First-principles data

* diamond cubic Si (Fd-3m), B on Si's site next to Zn on Si's site, charge 0, spin 1/2, about Cs symmetry, nucleus: Si with 4 Si at 2.36 to 2.37 Å, 3.81 Å from the atom with the most spin, mean of 2 alike, the higher in isotropic coupling's size of 2 such: PBEsol on HSE06 geometries (remark: the ground state is unsure; probably depends on the cell's size; the isotropic part lacks core polarization) isotropic ²⁹Si hyperfine coupling a -7.56 MHz, axial ²⁹Si hyperfine coupling b (A∥ = a + 2b) -3.42 MHz
* disilicon dinitride oxide (Cmc21), hydrogen-oxygen pair (H_i–O_N), charge -1, spin 1/2, about C1 symmetry, nucleus: Si with 1 O at 1.63 Å and 3 N at 1.73 Å, 4.99 Å from the atom with the most spin: DFT-HSE06 (remark: this charge is never the stable one; the isotropic part lacks core polarization) isotropic ²⁹Si hyperfine coupling a -24.7 MHz, axial ²⁹Si hyperfine coupling b (A∥ = a + 2b) -1.33 MHz
* beta-silicon nitride, native silicon interstitial (Si_i), charge -1, spin 1/2, about Cs symmetry, nucleus: Si with 4 N at 1.72 to 1.80 Å, 2.84 Å from the atom with the most spin, mean of 2 alike: r2SCAN on HSE06 geometries (remark: the isotropic part lacks core polarization) isotropic ²⁹Si hyperfine coupling a -6.94 MHz, axial ²⁹Si hyperfine coupling b (A∥ = a + 2b) -0.43 MHz
* 4H-silicon carbide (P63mc), hydrogen-aluminum pair (H_i–Al_Si), 4H polytype, charge -1, spin 1/2, on the quasi-cubic site of Si, about Cs symmetry, nucleus: Si with 4 C at 1.85 to 1.90 Å, 3.89 Å from the atom with the most spin, mean of 2 alike: DD-PBE0 on HSE06 geometries (remark: this charge is never the stable one; the isotropic part lacks core polarization) isotropic ²⁹Si hyperfine coupling a -40.4 MHz, axial ²⁹Si hyperfine coupling b (A∥ = a + 2b) -4.45 MHz
* α-quartz SiO2 (P3221), As on Si's site next to P on Si's site, charge -1, spin 1/2, about C1 symmetry, nucleus: Si with 4 O at 1.59 to 1.63 Å, 3.11 Å from the atom with the most spin: r2SCAN on HSE06 geometries (remark: this charge is never the stable one; the isotropic part lacks core polarization) isotropic ²⁹Si hyperfine coupling a -16.1 MHz, axial ²⁹Si hyperfine coupling b (A∥ = a + 2b) -1.38 MHz